First-principles data

- CaCdO2 [P4/mmm]: r2SCAN+D3(BJ) mixing enthalpy with respect to Fm-3m CaO and Fm-3m CdO -13.74 meV per atom
- CaCd3O4 [Pm-3m]: HSE06 hybrid DFT (remark: doubtful: it includes the strain energy of another functional's geometry) mixing enthalpy with respect to Fm-3m CaO and Fm-3m CdO -14 meV per atom